Calculated properties

Crystal, Space group, Functional, Density [g/cm³], Energy above competing phases [meV/atom]
HfTeSe, P3m1, r2SCAN+D4, 7.44, 8